O vacancy with 2 La in place of 2 Hf beside it near the interface of orthorhombic HfO2(100) on amorphous SiO2, in o-HfO<sub>2</sub>, 0.3 Å away from interface 1 by HISS (remark: one site in one model; shallow levels aren't counted) => preferred charge state with E<sub>F</sub> at the top of the valence band of orthorhombic HfO<sub>2</sub> 2 e, preferred charge state with E<sub>F</sub> at the bottom of the conduction band of orthorhombic HfO<sub>2</sub> -2 e